compound; system; method; mean distance to the nearest neighbour [Å]; mean distance from the S site to its 3 nearest neighbours [Å]
2H-gallium(II) sulfide; lattice parameters set to GaSe values; rev-vdW-DF2; 2.411; 2.411